{"compound": "orthorhombic PtSi", "system": "palladium dopant on a silicon site, site fraction 1/16", "method": "LDA", "remark": "doubtful: it includes the strain energy of another functional's geometry", "substitution energy [eV]": 0.4}
{"compound": "AgCu3Al3", "space_group": "R3m", "method": "HSE", "remark": "doubtful: it includes the strain energy of another functional's geometry", "formation energy [eV/atom]": 0.0}
{"compound": "Ca2Ir4ZnGa3", "space_group": "P-4m2", "system": "neutral Ir-on-Zn antisite, 40-atom cell, from the pure elements", "method": "PET-MAD-S 1.6 (machine-learned potential)", "formation energy [eV]": 1.2}
{"compound": "orthorhombic InCa3N3", "space_group": "Cmcm", "method": "r²SCAN", "hole mass (harmonic mean over directions) [m_e]": 0.419}
{"compound": "tetragonal Ga9Zr2Y", "space_group": "P4/mmm", "system": "niobium dopant on a zirconium site, site fraction 1/4", "method": "PBEsol+DMFT", "largest lasting moment of a d shell in the paramagnet [μB]": 0.108, "largest instantaneous moment of a d shell [μB]": 1.739}
{"compound": "tetragonal MoCs2OF5", "space_group": "I4mm", "system": "(100)-oriented surface, 6.4 Å slab", "method": "HSE", "magnetic moment [μB/atom]": 0.1}
{"compound": "monoclinic Ga8Ni4Ca", "space_group": "C2/m", "system": "platinum dopant on a nickel site, site fraction 1/8", "method": "LDA", "remark": "doubtful: it includes the strain energy of another functional's geometry", "substitution energy [eV]": -0.4}
{"compound": "Sc4Sb3Se", "space_group": "Cmmm", "system": "Sn substituting for Sb (site 1 of 2), 1 in 12", "method": "LDA", "density of states within about 0.4 eV of the Fermi level [states/eV per atom]": 0.332}
{"compound": "Cd4S3Te", "space_group": "R3m", "system": "(11-20) surface, 8.5 Å film", "method": "HSE", "theoretical smallest direct gap [eV]": 2.215}
{"compound": "BaAlGeF", "space_group": "P4/nmm", "system": "(101) surface, 3.9 Å film", "method": "r2SCAN+SOC", "ionization potential [eV]": 3.4}
{"compound": "tetragonal Al3FeMn2", "space_group": "P4/mmm", "method": "PBEsol+DMFT", "largest lasting moment of a d shell in the paramagnet [μB]": 2.108, "largest instantaneous moment of a d shell [μB]": 2.658}
{"compound": "hexagonal Ti5Si3O", "space_group": "P6_3/mcm", "method": "PBEsol+DMFT", "largest lasting moment of a d shell in the paramagnet [μB]": 0.141, "largest instantaneous moment of a d shell [μB]": 1.643}
{"compound": "monoclinic ZrHfAs2S2", "space_group": "C2", "system": "phosphorus dopant on an arsenic site, site fraction 1/10", "method": "BEEF-vdW", "density of states within about 0.4 eV of the Fermi level [states/eV per atom]": 0.189}
{"compound": "hexagonal diamond Si", "space_group": "P63/mmc", "system": "Mn substituting for Si, 1 in 72", "method": "r²SCAN", "net spin moment of the cell [μB]": 3.001, "largest spin moment on one atom [μB]": 3.505}
{"compound": "triclinic SnPbSTe", "space_group": "P1", "system": "selenium dopant on a tellurium site (next to 2 Pb and 4 Sn), site fraction 1/8", "method": "AM05", "remark": "doubtful: it includes the strain energy of another functional's geometry", "substitution energy [eV]": -0.4}
{"compound": "hexagonal Pt8SrBaB2", "space_group": "P6/mmm", "system": "neutral platinum vacancy (13-fold site), supercell size: 36 atoms, reference: pure elements", "method": "GGA-PBEsol", "formation energy [eV]": 2.0}
{"compound": "tetragonal Zn2CdSSe2", "space_group": "I-4m2", "method": "r²SCAN", "hole mass (harmonic mean over directions) [m_e]": 0.309}
{"compound": "orthorhombic AlIn6PAs6", "space_group": "Imm2", "system": "silicon dopant on an arsenic site (site 3 of 3), site fraction 1/12", "method": "r²SCAN", "lattice constant a [Å]": 4.251, "lattice constant b [Å]": 29.92, "lattice constant c [Å]": 5.971, "mean distance from the doped site to its 4 nearest neighbours [Å]": 2.565, "change in volume per atom [%]": -0.208}
{"compound": "monoclinic Al5PSb4", "space_group": "Cm", "system": "germanium dopant on a phosphorus site, site fraction 1/5", "method": "PET-MAD-S 1.6 (machine-learned potential)", "substitution energy [eV]": 1.4}
{"compound": "cubic Mg2Ca6N", "space_group": "Fm-3m", "system": "neutral interstitial calcium, supercell size: 36 atoms, reference: pure elements", "method": "PET-OMat-S (machine-learned potential)", "formation energy [eV]": 2.4}
{"compound": "monoclinic AlIn6P2As5", "space_group": "Cm", "system": "neutral indium vacancy (site 3 of 6), 42-site supercell", "method": "rMS-RPBEl", "theoretical gap between filled and empty levels [eV]": 0.000}
{"compound": "orthorhombic In3Mg4", "space_group": "Immm", "system": "(001)-oriented surface, 11.1 Å slab", "method": "r²SCAN", "surface energy [J/m2]": 0.8}
{"compound": "tetragonal Ru3Nb5", "space_group": "P4/mmm", "system": "(110)-oriented surface, 6.7 Å slab", "method": "WC", "remark": "doubtful: it includes the strain energy of another functional's geometry", "surface energy [J/m2]": 2.5}
{"compound": "trigonal Ga5PdSc3", "space_group": "P31m", "method": "r2SCAN+D3(BJ)-ATM", "density of states within about 0.4 eV of the Fermi level [states/eV per atom]": 0.260}
{"compound": "trigonal Sn2In6Mg", "space_group": "P-3m1", "method": "GGA-PBEsol", "volume [Å³/atom]": 25}
{"compound": "SrLaCuTe3", "space_group": "P21/m", "system": "(010) surface, 8.7 Å film", "method": "WC", "ionization potential [eV]": 4.5}
{"compound": "monoclinic W2NbS5Te", "space_group": "Cm", "system": "ultrathin sheet, 2-layer stack", "method": "rVV10", "density of states within about 0.2 eV of the Fermi level [states/eV per atom]": 0.398}
{"compound": "hexagonal AlNiSc", "space_group": "P-62m", "system": "(10-10)-oriented surface, 5.9 Å slab", "method": "GGA-PBEsol", "work function [eV]": 3.3}
{"compound": "monoclinic OsRuPO5", "space_group": "C2/c", "method": "PBEsol+DMFT", "theoretical band gap [eV]": 0.0}
{"compound": "rhombohedral Zn2Mg2SrGe2", "space_group": "R-3m", "method": "GGA-PBEsol", "density of states within about 0.4 eV of the Fermi level [states/eV per atom]": 0.240}
{"compound": "HfRuFeGa", "space_group": "F-43m", "system": "(110) surface, 4.3 Å film", "method": "GGA-PBEsol", "density of states within about 0.2 eV of the Fermi level [states/eV per atom]": 1.082, "spin polarisation near the Fermi level [%]": -53.05, "largest spin moment on one atom [μB]": 1.791}
{"compound": "tetragonal ZnPt2ScLa", "space_group": "I-4m2", "method": "HSE", "theoretical band gap [eV]": 0.0}